{"formula": "O vacancy near the interface of a-HfO2 on ML WSe2", "case": "6.3 Å into the amorphous HfO2 from interface 1, total charge 0, reaction: among the atoms of the O vacancy + H2, a step that breaks Hf-O, Hf-O, Hf-O and Hf-H and forms Hf-H and Hf-O", "xc": "r2SCAN+rVV10", "remark": "one path at one site in one model; a more direct path may be much lower; the start was held apart, and is no minimum; the H2 is bound to the site; a doubtful saddle; no saddle lies above both ends; the climb out of an intermediate well exceeds this barrier; more than one step, with one saddle converged; the start differs between HSE06 and r2SCAN; not checked against measurements", "energy barrier from the initial state to the transition state [eV]": 0.00}